Computed values

Ni2In (space group Pnma), +1.5% uniaxial strain along [001], other dimensions held; PBEsol; computed E_gap: 0.00 eV
Ba2VInAl2S8 (space group P-42m, #111), same cell size and shape as Sr2VInAl2S8; HSE06; computed E_gap: 2.64 eV
Ni2Co4Al3 (space group P-3m1), on the lattice of Ti2Co4Al3; HSEsol; computed E_gap: 0.00 eV
LaZrAgN (space group Cmcm, #63), ε_biax = -1% in the (100) plane; r2SCAN; computed E_gap: 0.00 eV
Mo2IrCo (space group P4/mmm, #123); HSEsol; computed E_gap: 0.00 eV
TaWIr6 (space group P-6m2, #187); PBEsol; computed E_gap: 0.00 eV
CdMgSe2 (space group Pmmn, #59); vdW-DF3-opt2 (remark: doubtful: the gap is so narrow that the bands may be crossed or inverted); computed E_gap: 0.13 eV
TaPt3 (space group Pm-3m, #221), ε_biax = -2% in the (110) plane; PBEsol; computed E_gap: 0.00 eV